DFT results

C12H20N2O2 in C2/c by r2SCAN+rVV10 shifted to the HSE06 gap -> n (λ = 589 nm, E at 8° to a) 1.60, refractive index along the b axis at 589 nm 1.60, refractive index n for 589 nm light polarised almost normal to the a–b plane 1.68
NaSrInBr4 in Imma by r2SCAN+rVV10 shifted to the HSE06 gap -> refractive index at 589 nm for light polarized along a 1.93, refractive index along the b axis at 589 nm 1.97, real part of the refractive index for E ∥ c at 589 nm 1.93